Simulation summary

r2SCAN+rVV10 predicts that Rb3La3HfTe8 (No. 166) has a per-atom electron population of the occupied Te(5s) states of 1.8, a centroid of the occupied Te 5s PDOS (E_VBM = 0) of -9.86 eV, a per-atom electron population of the occupied Te(5p) states of 4.7 and a centroid of the occupied Te 5p PDOS (E_VBM = 0) of -1.48 eV.
r2SCAN+rVV10 gives C4H8CuN2O4 (No. 14) a per-atom electron population of the occupied C(2p) states of 2.2, a centroid of the occupied C 2p PDOS (E_VBM = 0) of -6.30 eV, a per-atom electron population of the occupied O(2p) states of 4.7 and a centroid of the occupied O 2p PDOS (E_VBM = 0) of -4.07 eV.
r2SCAN gives Ag3Au2Ge (Imma) a per-atom electron population of the occupied Ge(4p) states of 3.1 and an occupied Ge 4p band center relative to the Fermi level of -3.93 eV.
r2SCAN+rVV10 gives PI3 (No. 173) a per-atom electron population of the occupied P(3p) states of 3.0, a per-atom electron population of the occupied I(5p) states of 5.1 and a centroid of the occupied I 5p PDOS (E_VBM = 0) of -1.63 eV.
r2SCAN gives Y6C2Te3Se (C2/m) a per-atom electron population of the occupied Y(4d) states of 2.0, a per-atom electron population of the occupied C(2p) states of 3.4, an occupied C 2p band center relative to the Fermi level of -2.13 eV, a per-atom electron population of the occupied Te(5s) states of 1.6, an occupied Te 5s band center relative to the Fermi level of -12.02 eV and a per-atom electron population of the occupied Te(5p) states of 4.6.
r2SCAN predicts that BaFe4As12 (No. 204) has a per-atom electron population of the occupied As(4p) states of 3.5 and an occupied As 4p band center relative to the Fermi level of -3.63 eV.
r2SCAN+rVV10 gives K2CuSb (No. 63) a per-atom electron population of the occupied Sb(5p) states of 4.6 and a centroid of the occupied Sb 5p PDOS (E_VBM = 0) of -1.38 eV.
r2SCAN gives PdCrTiO6 (No. 102) a per-atom electron population of the occupied O(2p) states of 4.8 and a centroid of the occupied O 2p PDOS (E_VBM = 0) of -3.67 eV.
r2SCAN+rVV10 gives KCuSe3 (C2/c) a per-atom electron population of the occupied K(3p) states of 6.0, an occupied K 3p band center relative to the Fermi level of -13.96 eV, a per-atom electron population of the occupied Cu(3d) states of 9.6, an occupied Cu 3d band center relative to the Fermi level of -2.82 eV, a per-atom electron population of the occupied Se(4p) states of 4.5 and an occupied Se 4p band center relative to the Fermi level of -3.22 eV.
r2SCAN+U+rVV10 gives Rb2CuCl3F (No. 38) a per-atom electron population of the occupied Rb(4p) states of 6.0, a centroid of the occupied Rb 4p PDOS (E_VBM = 0) of -8.83 eV, a per-atom electron population of the occupied Cu(3d) states of 9.3, a centroid of the occupied Cu 3d PDOS (E_VBM = 0) of -3.46 eV, a per-atom electron population of the occupied Cl(3p) states of 5.6 and a centroid of the occupied Cl 3p PDOS (E_VBM = 0) of -1.54 eV.
r2SCAN+rVV10 predicts that Cd5SeS4 (No. 160) has a per-atom electron population of the occupied Cd(4d) states of 10, a centroid of the occupied Cd 4d PDOS (E_VBM = 0) of -7.86 eV, a per-atom electron population of the occupied Se(4p) states of 5.2, a centroid of the occupied Se 4p PDOS (E_VBM = 0) of -1.94 eV, a per-atom electron population of the occupied S(3p) states of 5.2 and a centroid of the occupied S 3p PDOS (E_VBM = 0) of -2.34 eV.
r2SCAN+rVV10 predicts that Sn4TeS3 (No. 31) has a per-atom electron population of the occupied Sn(5s) states of 1.9, a centroid of the occupied Sn 5s PDOS (E_VBM = 0) of -6.11 eV, a per-atom electron population of the occupied Sn(5p) states of 1.8, a per-atom electron population of the occupied Te(5s) states of 1.8, a centroid of the occupied Te 5s PDOS (E_VBM = 0) of -11.56 eV and a per-atom electron population of the occupied Te(5p) states of 4.3.
r2SCAN+rVV10 predicts that ZnSb2F12 (P-1) has a per-atom electron population of the occupied Zn(3d) states of 10, a centroid of the occupied Zn 3d PDOS (E_VBM = 0) of -2.32 eV, a per-atom electron population of the occupied Sb(5s) states of 0.6, a centroid of the occupied Sb 5s PDOS (E_VBM = 0) of -7.02 eV, a per-atom electron population of the occupied Sb(5p) states of 0.8 and a centroid of the occupied Sb 5p PDOS (E_VBM = 0) of -3.59 eV.
r2SCAN predicts that MnRu2Zn (P4/mmm) has a per-atom electron population of the occupied Mn(3d) states of 5.5, an occupied Mn 3d band center relative to the Fermi level of -2.69 eV, a per-atom electron population of the occupied Ru(4d) states of 7.5, an occupied Ru 4d band center relative to the Fermi level of -2.34 eV, a per-atom electron population of the occupied Zn(3d) states of 9.9 and an occupied Zn 3d band center relative to the Fermi level of -6.95 eV.
r2SCAN+rVV10 predicts that InSe2 (No. 12) has a per-atom electron population of the occupied In(5s) states of 1.0, a centroid of the occupied In 5s PDOS (E_VBM = 0) of -6.04 eV, a per-atom electron population of the occupied In(5p) states of 1.6, a per-atom electron population of the occupied Se(4p) states of 4.4 and a centroid of the occupied Se 4p PDOS (E_VBM = 0) of -2.79 eV.
r2SCAN gives La2Ni2Al (No. 15) a per-atom electron population of the occupied La(5d) states of 2.4, an occupied La 5d band center relative to the Fermi level of -2.16 eV, a per-atom electron population of the occupied La(4f) states of 0.2, an occupied La 4f band center relative to the Fermi level of -1.55 eV, a per-atom electron population of the occupied Ni(3d) states of 8.9 and an occupied Ni 3d band center relative to the Fermi level of -1.92 eV.
r2SCAN+rVV10 predicts that C14H22O4 (P21) has a per-atom electron population of the occupied C(2p) states of 2.8, a centroid of the occupied C 2p PDOS (E_VBM = 0) of -4.31 eV, a per-atom electron population of the occupied H(1s) states of 0.7, a centroid of the occupied H 1s PDOS (E_VBM = 0) of -4.50 eV, a per-atom electron population of the occupied O(2p) states of 4.4 and a centroid of the occupied O 2p PDOS (E_VBM = 0) of -3.00 eV.
r2SCAN gives V5S8 (No. 2) a per-atom electron population of the occupied V(3d) states of 3.7, an occupied V 3d band center relative to the Fermi level of -2.37 eV, a per-atom electron population of the occupied S(3p) states of 4.6 and an occupied S 3p band center relative to the Fermi level of -3.61 eV.
r2SCAN gives SrLa2ZnO5 (No. 140) a per-atom electron population of the occupied O(2p) states of 5.0 and a centroid of the occupied O 2p PDOS (E_VBM = 0) of -1.72 eV.
r2SCAN gives LaRuZn (No. 189) a per-atom electron population of the occupied La(5d) states of 2.4, an occupied La 5d band center relative to the Fermi level of -2.27 eV, a per-atom electron population of the occupied La(4f) states of 0.2, an occupied La 4f band center relative to the Fermi level of -1.36 eV, a per-atom electron population of the occupied Ru(4d) states of 7.7 and an occupied Ru 4d band center relative to the Fermi level of -1.55 eV.
r2SCAN gives La2Pd5Ag (No. 139) a per-atom electron population of the occupied La(5d) states of 2.2, an occupied La 5d band center relative to the Fermi level of -3.23 eV, a per-atom electron population of the occupied La(4f) states of 0.2, an occupied La 4f band center relative to the Fermi level of -2.85 eV, a per-atom electron population of the occupied Pd(4d) states of 9.3 and an occupied Pd 4d band center relative to the Fermi level of -3.13 eV.
r2SCAN predicts that Ba4Pt3Ge (No. 25) has a per-atom electron population of the occupied Ge(4p) states of 3.7 and an occupied Ge 4p band center relative to the Fermi level of -1.92 eV.
r2SCAN gives MgFeRhIr (No. 216) a per-atom electron population of the occupied Fe(3d) states of 6.4, an occupied Fe 3d band center relative to the Fermi level of -3.54 eV, a per-atom electron population of the occupied Rh(4d) states of 8.6, an occupied Rh 4d band center relative to the Fermi level of -2.36 eV, a per-atom electron population of the occupied Ir(5d) states of 8.4 and an occupied Ir 5d band center relative to the Fermi level of -2.48 eV.
r2SCAN gives La2PtCu5 (No. 63) a per-atom electron population of the occupied Cu(3d) states of 9.7 and an occupied Cu 3d band center relative to the Fermi level of -3.07 eV.
r2SCAN gives Rb2PdRh2S4 (No. 69) a per-atom electron population of the occupied S(3p) states of 4.6 and a centroid of the occupied S 3p PDOS (E_VBM = 0) of -3.66 eV.
r2SCAN+rVV10 predicts that Rb3Ce2PuTe6 (C2/m) has a per-atom electron population of the occupied Rb(4p) states of 6.0, a centroid of the occupied Rb 4p PDOS (E_VBM = 0) of -11.59 eV, a per-atom electron population of the occupied Ce(5d) states of 1.8, a per-atom electron population of the occupied Ce(4f) states of 1.2, a centroid of the occupied Ce 4f PDOS (E_VBM = 0) of -0.16 eV and a per-atom electron population of the occupied Pu(6d) states of 2.1.
r2SCAN+rVV10 predicts that TlSbBr6 (No. 15) has a per-atom electron population of the occupied Br(4p) states of 5.3 and a centroid of the occupied Br 4p PDOS (E_VBM = 0) of -1.49 eV.
r2SCAN+U gives FeInGaF6 (No. 5) a per-atom electron population of the occupied Fe(3d) states of 6.1, a centroid of the occupied Fe 3d PDOS (E_VBM = 0) of -3.29 eV, a per-atom electron population of the occupied In(5s) states of 1.9, a centroid of the occupied In 5s PDOS (E_VBM = 0) of -1.61 eV, a per-atom electron population of the occupied In(5p) states of 0.3 and a centroid of the occupied In 5p PDOS (E_VBM = 0) of -5.20 eV.
r2SCAN+rVV10 predicts that C19H12O2S2 (No. 15) has a per-atom electron population of the occupied S(3p) states of 3.7 and a centroid of the occupied S 3p PDOS (E_VBM = 0) of -3.61 eV.
r2SCAN predicts that Ba2Ca3Al5Sn (No. 187) has a per-atom electron population of the occupied Ba(5p) states of 6.0, an occupied Ba 5p band center relative to the Fermi level of -14.18 eV, a per-atom electron population of the occupied Al(3p) states of 2.7, an occupied Al 3p band center relative to the Fermi level of -2.53 eV, a per-atom electron population of the occupied Sn(5s) states of 1.7 and an occupied Sn 5s band center relative to the Fermi level of -6.78 eV.
r2SCAN gives La2Pd2Si3 (No. 63) a per-atom electron population of the occupied La(5d) states of 2.3, an occupied La 5d band center relative to the Fermi level of -2.58 eV, a per-atom electron population of the occupied La(4f) states of 0.2, an occupied La 4f band center relative to the Fermi level of -1.96 eV, a per-atom electron population of the occupied Pd(4d) states of 9.2 and an occupied Pd 4d band center relative to the Fermi level of -3.39 eV.
r2SCAN gives Mo3B2 (No. 71) a per-atom electron population of the occupied Mo(4d) states of 5.1, an occupied Mo 4d band center relative to the Fermi level of -3.13 eV, a per-atom electron population of the occupied B(2p) states of 2.5 and an occupied B 2p band center relative to the Fermi level of -4.54 eV.